Simulation summary

We ran GGA-PBEsol on Ga$_3$Al$_2$P$_3$As$_2$ (space group R3m, #160) and found that its formation energy from the elements is -0.4 eV per atom.

We ran GGA-PBE on ZrTiC$_2$ (space group R$\bar{3}$m, #166) (remark: doubtful: it includes the strain energy of another functional's geometry) and found that its formation energy from the elements is -0.8 eV per atom.

We ran WC on NbMo (space group Cmmm, #65) and found that its electronic density of states near the Fermi level (within about 0.4 eV) is 0.662 states/eV per atom.

We ran GGA-PBEsol on V4FeS8 (space group F-43m) and found that its formation energy from the elements is -0.9 eV per atom.

When ZnSiO$_3$ (zinc metasilicate) (space group C2/m, #12) is calculated with GGA-PBE (remark: doubtful: it includes the strain energy of another functional's geometry), the formation energy from the elements is -2.0 eV per atom. Experiment gives ZnSiO3 (phase not stated) a formation enthalpy of -306.95 kcal/mol (298 K).

When RuCoNi$_2$Si$_8$ (space group P2/m, #10) is calculated with PET-OMat-S (machine-learned potential), the volume is 14 Å³ per atom.

We ran RPBE on CsCl-type NiTi and found that its electronic density of states near the Fermi level (within about 0.2 eV) is 1.374 states/eV per atom and its mean Fermi speed is 3.447 10⁵ m/s.

We ran GGA-PBE on NbReS$_4$ (space group R3m, #160) (at a pressure of 1.5 GPa) and found that its net spin moment is 0.0 μB per atom.

We ran GGA-PBE on tetragonal strontium hafnate and found that its conduction-band effective mass is 0.65 m₀.

We ran LDA on MnCo (space group P$\bar{6}$m2, #187) (uniaxial strain ε = +1.5% along [0001]) and found that its electronic density of states near the Fermi level (within about 0.2 eV) is 1.267 states/eV per atom, its mean Fermi speed is 3.298 10⁵ m/s, its energy relative to the unstrained structure is 3.736 meV/atom and its axial stress under uniaxial loading (tensile positive) is 8.117 GPa.

When SnGeO$_4$ (space group Pmn2$_1$, #31) is calculated with HSE06@PBE, the computed minimum vertical band gap is 2.790 eV.

When Ge2Sc2Te5 (space group Cm) is calculated with HSE06, the computed bandgap is 1.4 eV.

We ran r²SCAN on Hg$_3$BN$_3$ (space group P4/mmm, #123) and found that its electronic density of states near the Fermi level (within about 0.2 eV) is 0.175 states/eV per atom.

When NaCuSn (space group P6$_3$/mmc, #194) is calculated with GGA-PBE, the volume is 20 Å³ per atom.

We ran GGA-PBE on FeCo$_2$Pd$_2$ (space group I4/mmm, #139) and found that its net spin moment is 1.4 μB per atom.

We ran GGA-PBE on RuCuAl$_2$ (space group P4/mmm, #123) (remark: without LO-TO splitting) and found that its maximum zone-center phonon frequency (no LO-TO splitting) is 396 cm-1.

We ran GGA-PBE on WNbC$_2$ (space group P4/mmm, #123) and found that its electronic density of states near the Fermi level (within about 0.2 eV) is 0.404 states/eV per atom and its mean Fermi speed is 8.135 10⁵ m/s.

We ran HSE06@PBE on NaLaZr2O6 (space group Imm2) and found that its computed bandgap is 5.6 eV.

We ran GGA-PBEsol on Tl$_2$Te$_5$ (space group I4/m, #87) (ε$_{biax}$ = +1.6% in the (110) plane) and found that its energy relative to the unstrained structure is 2.150 meV/atom and its average of the two in-plane principal stresses (tension taken as positive) is 0.691 GPa.

When ZrTiO4 (space group I-4m2) (+1.2% uniaxial strain along [110]) is calculated with PET-OMAD-S (machine-learned potential), the volume is 13 Å³ per atom.

We ran GGA-PBEsol on Li3Al (space group I4/mmm) and found that its electronic density of states near the Fermi level (within about 0.2 eV) is 0.398 states/eV per atom and its mean Fermi speed is 6.643 10⁵ m/s.

We ran PBE+D3(BJ) on Zn3Bi2S2Cl8 (space group C2/m) and found that its hole effective mass (harmonic mean over directions) is 1.553 m₀.

We ran GGA-PBEsol on PbHg$_3$Se$_2$Te$_2$ (space group Cm, #8) and found that its formation energy from the elements is -0.2 eV per atom.

We ran PBE+U on AgNiP$_2$O$_7$ (space group Cc, #9) and found that its net spin moment is 0.1 μB per atom.